DFT results

formula	symmetry	case	functional	result
LiScNbAl	F$\bar{4}$3m	(100) face	r²SCAN	surface energy 1.6 J/m2
HgCdZn(SH)S$_2$Cl	P3m1	-	HSE06+D3	calculated lowest direct bandgap 1.88 eV; calculated E$_{gap}$ with SO coupling 1.84 eV; density ρ 5.17 g/cc; E$_{compound}$ − E$_{competing}$ phases 63 meV per atom
calcite LuBO$_3$	R$\bar{3}$c	-	r²SCAN	formation energy per atom -3.3 eV/atom
Bi$_2$MgO$_4$	C2/m	-	r²SCAN	magnetic moment 0.0 μB per atom
β-Nb$_2$N	P$\bar{3}$1m	Cr as a dilute alloying solute	r²SCAN	enthalpy of solution of Cr substituting for Nb 1.00 eV; solution energy of Cr on the Nb site at saturation 1.00 eV; misfit volume of substitutional chromium on the niobium sublattice -3.5 Å³; binding energy between a vacancy and substitutional chromium on the niobium site 0.39 eV
Cu$_4$Ge	I4/m	-	r²SCAN	average volume per atom 12 Å3/atom
SrBAsO$_5$	P3$_1$	neutral O-site vacancy, O-rich conditions	r²SCAN	defect formation energy 2.2 eV
MgZnAlO$_2$(BO$_3$)	Pbam	(201) face	PBEsol	ionisation energy 5.6 eV